Computed values

1. Hf2ZrMoN4 (Pmmm): r2SCAN+D3(BJ) E_f -1.56 eV atom⁻¹